Calculations on interstitial H (1.6 Å into the monoclinic HfO2(010) from the electrode's outer plane; nearest its centre are H at 0.0 Å, Mo at 1.8 Å and Hf at 2.0 Å) in a stack of monoclinic HfO2(010) between Mo(110) electrodes with 5.6 more O per nm² with PBEsol on r²SCAN geometries (remark: atoms' shifts narrowly missed their lab check; one small model of the interface) yield an initial-state Mo 3d binding-energy shift caused by the defect (one atom 1.8 Å from the defect's centre) of 0.01 eV, an initial-state Hf 4f binding-energy shift caused by the defect (one atom 2.0 Å from the defect's centre) of -0.29 eV, an initial-state O 1s binding-energy shift caused by the defect (one atom 2.4 Å from the defect's centre) of 0.02 eV, an initial-state O 1s binding-energy shift caused by the defect (one atom 2.6 Å from the defect's centre, the lower in value of 2 sorts there) of -0.16 eV, an initial-state O 1s binding-energy shift caused by the defect (one atom 2.6 Å from the defect's centre, the higher in value of 2 sorts there) of -0.10 eV and an initial-state O 1s binding-energy shift caused by the defect (one atom 2.7 Å from the defect's centre, the lower in value of 2 sorts there) of -0.17 eV.
With PBEsol on HSE06+D3(BJ) geometries, we obtain for an S vacancy (charge -2; spin moment 2 μB; 1.6 Å into the monolayer MoS2 from the interface; nearest its centre are Mo at 2.4 Å, Mo at 2.5 Å and Mo at 2.5 Å) in a stack of Al₂O₃ (amorphous) on MoS₂ (monolayer) (remark: atoms' shifts narrowly missed their lab check; one small model of the interface) an initial-state Mo 3d binding-energy shift caused by the defect (one atom 2.4 Å from the defect's centre) of -1.44 eV, an initial-state Mo 3d binding-energy shift caused by the defect (mean over 2 atoms 2.5 Å from the defect's centre) of -1.40 eV, an initial-state S 2p binding-energy shift caused by the defect (one atom 2.9 Å from the defect's centre) of -0.90 eV, an initial-state S 2p binding-energy shift caused by the defect (one atom 3.0 Å from the defect's centre) of -0.88 eV, an initial-state S 2p binding-energy shift caused by the defect (mean over 2 atoms 3.1 Å from the defect's centre) of -0.86 eV and an initial-state S 2p binding-energy shift caused by the defect (one atom 3.2 Å from the defect's centre, the lower in value of 2 sorts there) of -1.17 eV.